titanite-type CaSi2O5 [C2/c], temperature: 600 by r²SCAN => lattice thermal conductivity along the most conductive direction at 600 K (BTE, r2SCAN) 6.73 W m⁻¹ K⁻¹, average lattice thermal conductivity κL at 600 K without isotope scattering (Boltzmann transport equation, r2SCAN) 5.74 W m⁻¹ K⁻¹, four-phonon scattering fraction for heat-carrying modes at 600 K from the Boltzmann transport equation with r2SCAN 8.0 %, phonon mean free path at which the normalized cumulative κL reaches 0.5 (BTE with r2SCAN, T = 600 K) 10.9 nm, r2SCAN phonon thermal conductivity in the a direction at 600 K from Boltzmann transport theory 6.24 W m⁻¹ K⁻¹, κL along b at 600 K (r2SCAN, phonon BTE) 5.39 W m⁻¹ K⁻¹
M′-type SmTaO4 by r²SCAN => lattice thermal conductivity along the most conductive direction at 600 K (BTE, r2SCAN) 4.52 W m⁻¹ K⁻¹
Be3SiP2Se2 [P-4m2], temperature: 600, grain: 20 by r²SCAN => lattice thermal conductivity along the most conductive direction at 600 K (BTE, r2SCAN) 35.15 W m⁻¹ K⁻¹, average lattice thermal conductivity κL at 600 K without isotope scattering (Boltzmann transport equation, r2SCAN) 32.88 W m⁻¹ K⁻¹, four-phonon scattering fraction for heat-carrying modes at 600 K from the Boltzmann transport equation with r2SCAN 12.5 %, phonon mean free path at which the normalized cumulative κL reaches 0.5 (BTE with r2SCAN, T = 600 K) 56.5 nm, r2SCAN phonon thermal conductivity in the a direction at 600 K from Boltzmann transport theory 35.15 W m⁻¹ K⁻¹, κL along b at 600 K (r2SCAN, phonon BTE) 35.15 W m⁻¹ K⁻¹
orthorhombic LaGaO3 [Pnma] by r²SCAN => lattice thermal conductivity along the most conductive direction at 600 K (BTE, r2SCAN) 2.90 W m⁻¹ K⁻¹
RuP4 [P41212], temperature: 600, grain: 50 by r²SCAN => lattice thermal conductivity along the most conductive direction at 600 K (BTE, r2SCAN) 7.55 W m⁻¹ K⁻¹, average lattice thermal conductivity κL at 600 K without isotope scattering (Boltzmann transport equation, r2SCAN) 7.56 W m⁻¹ K⁻¹, four-phonon scattering fraction for heat-carrying modes at 600 K from the Boltzmann transport equation with r2SCAN 7.0 %, phonon mean free path at which the normalized cumulative κL reaches 0.5 (BTE with r2SCAN, T = 600 K) 38.7 nm, r2SCAN phonon thermal conductivity in the a direction at 600 K from Boltzmann transport theory 7.55 W m⁻¹ K⁻¹, κL along b at 600 K (r2SCAN, phonon BTE) 7.55 W m⁻¹ K⁻¹
α-quartz SiO2, temperature: 600 by r²SCAN => lattice thermal conductivity along the most conductive direction at 600 K (BTE, r2SCAN) 4.53 W m⁻¹ K⁻¹, average lattice thermal conductivity κL at 600 K without isotope scattering (Boltzmann transport equation, r2SCAN) 3.43 W m⁻¹ K⁻¹, four-phonon scattering fraction for heat-carrying modes at 600 K from the Boltzmann transport equation with r2SCAN 35.0 %, phonon mean free path at which the normalized cumulative κL reaches 0.5 (BTE with r2SCAN, T = 600 K) 2.5 nm, r2SCAN phonon thermal conductivity in the a direction at 600 K from Boltzmann transport theory 2.86 W m⁻¹ K⁻¹, κL along b at 600 K (r2SCAN, phonon BTE) 2.86 W m⁻¹ K⁻¹
GaAlO3 [R32] by r²SCAN => lattice thermal conductivity along the most conductive direction at 600 K (BTE, r2SCAN) 7.37 W m⁻¹ K⁻¹
Fe3Co2NiSi2 [P-4m2], temperature: 600 by r²SCAN (remark: without scattering by electrons or spins; metallic, and in good metals electrons carry most of the heat; the lattice part leaves out scattering by electrons, so may be too high) => lattice thermal conductivity along the most conductive direction at 600 K (BTE, r2SCAN) 5.52 W m⁻¹ K⁻¹, average lattice thermal conductivity κL at 600 K without isotope scattering (Boltzmann transport equation, r2SCAN) 5.51 W m⁻¹ K⁻¹, r2SCAN phonon thermal conductivity in the a direction at 600 K from Boltzmann transport theory 5.45 W m⁻¹ K⁻¹, κL along b at 600 K (r2SCAN, phonon BTE) 5.45 W m⁻¹ K⁻¹, c-axis lattice thermal conductivity at 600 K from the Boltzmann transport equation with r2SCAN 5.52 W m⁻¹ K⁻¹